At the DFT-PBE level, the rock-salt cadmium sulfide (001) surface (film thickness 13.5 Å) (remark: doubtful: so small a gap may close between the k-points) shows a calculated VBM–CBM gap of 0.02 eV. Experimentally, bulk CdS (P63mc) has a band gap of 2.4 eV (295 K).